{"compound": "ScRh4In3", "space_group": "R-3m, no. 166", "system": "applied [1-100]–[0001] shear of +4.5%", "method": "r2SCAN meta-GGA", "remark": "doubtful: the average over energy may be far from the value at the Fermi level itself, and can even change the other way", "density of states within about 0.2 eV of the Fermi energy [states/eV per atom]": 0.464}
{"compound": "MnFeCo3Ni2Pd", "space_group": "C2/m, no. 12", "method": "r2SCAN meta-GGA", "ρ_calc [g/cm^3]": 8.912, "mean nearest-neighbour (NN) spacing [Å]": 2.522, "unit cell dimension a [Å]": 7.357, "cell length b [Å]": 7.073, "lattice constant c [Å]": 7.324, "lattice angle β of the conventional cell [°]": 90.16}